Crystal, Functional, Remark, Thermochemical threshold energy at 0 K [eV]
the gas-phase dissociative electron attachment e⁻ + AsH2(SMe) → AsH2 + SMe⁻, ωB97M-V//ωB97X-D3(BJ), not checked against measurements, 0.63